formula	space group	system	method	remark	result
monoclinic CuHS	P2_1	-	r²SCAN+D4	-	density-of-states mass of the electrons 0.92 mₑ; electrons' least distance to the next band, among the states near their edge 0.00 eV; electron mass in the lightest direction 0.32 mₑ; electron mass in the heaviest direction 0.75 mₑ; electrons' distance to the next band at their edge 0.41 eV; density-of-states mass of the holes 1.88 mₑ
δ-Tb2Si2O7	Pnma	-	r2SCAN	without LO-TO splitting	highest zone-center phonon frequency 1049 cm⁻¹
MgPdP	P-62m	species: O2	r2SCAN	-	energy given off on taking up O2 9.74 eV per molecule; mass that the first step takes up as O2 7.4 %
rhombohedral SiTe	R3m	without spin polarization	r²SCAN+rVV10	-	volume 24.7 Å³ per atom
KPbCoO4	P2/c	-	r²SCAN+rVV10	-	computed band gap 1.35 eV
orthorhombic KNaTe	Pnma	-	r2SCAN	-	electronic permittivity 4.00
hexagonal KYI3	P6_3	-	r²SCAN+rVV10	-	formation energy -1.50 eV per atom
trigonal CaZn2P2	P-3m1	-	DD-RSH-CAM with spin-orbit coupling	-	computed excess of the least direct gap over the band gap by DD-RSH-CAM 0.52 eV
Ac2SnTe4Se3	Ama2	wavelength: 633, thickness: 10	r²SCAN+rVV10, from the optical spectrum	-	plasma energy of the free electrons 5.41 eV
tetragonal GaAlCl4	I4_1/a	-	r²SCAN+D4	-	net magnetic moment 0.00 μB per atom
tetragonal BaTl2In2	I4/mmm	-	r2SCAN	-	highest vibration at Γ, without the longitudinal shift 113 cm⁻¹; lowest optical vibration -29 cm⁻¹
NaLi(N3)2	P3m1	-	r2SCAN	-	net magnetic moment 0.00 μB per atom